DFT results

r2SCAN+rVV10 with HSE06 band edges run on GeAsSe(001)/orthorhombic BiVO4(010) heterostructure finished: valence-band edge of the film above that of the substrate = 1.69 eV, conduction-band edge of the film above that of the substrate = 0.418 eV
r2SCAN+rVV10 with HSE06 band edges run on La4Ti3O12(10-14)/AlAs(100) heterostructure finished: valence-band edge of the film above that of the substrate = -3.41 eV, conduction-band edge of the film above that of the substrate = -0.894 eV